DFT results

At the PBEsol level, the A step (close-packed, with a square microfacet) on the Ti-ended (111) surface of TiN (Fm3̄m) (unreconstructed single-layer step, vicinal (113) surface, terrace width 4.3 Å, most stable edge termination in PBEsol at mid-range chemical potentials, lowest-coordinated atom 3-fold N, excess of 1.3 N atoms per period relative to bulk plus terraces) (remark: the same calculation in r2SCAN+rVV10 missed its lab check; the unreconstructed terrace may be unstable against steps) shows a step formation energy per period (chemical potentials midway between the pure elements' limits) of -683 meV, a step formation energy per length (chemical potentials midway between the pure elements' limits) of -229.4 meV/Å, a step formation energy per period (Ti-rich, at pure Ti's chemical potential) of 1908 meV and a step formation energy per period (N-rich, at pure N's chemical potential) of -3274 meV.
According to RPBE on rescaled PBEsol geometries, the B step (close-packed, with a triangular microfacet) on the (111) surface of Pt (Fm3̄m) (obtained from the unreconstructed stepped (221) surface with single-layer steps and 8.0 Å terraces) (remark: the same calculation in r2SCAN+rVV10 missed its lab check) has a step formation energy per period of 229 meV and a step formation energy per length of 81.1 meV/Å.
At the r2SCAN+rVV10 on rescaled PBEsol geometries level, the step along [-12-10] on the (10-10) surface of Co (P6₃/mmc) (one-layer step derived from non-reconstructed vicinal (303̄1), 11.9 Å terraces capped by a narrowly spaced plane pair, energetically preferred edge termination at the PBEsol level, its lowest-coordination site being Co with 8 nearest neighbors) (remark: this method missed its lab check) shows a step formation energy per period of 320 meV and a step formation energy per length of 129.6 meV/Å.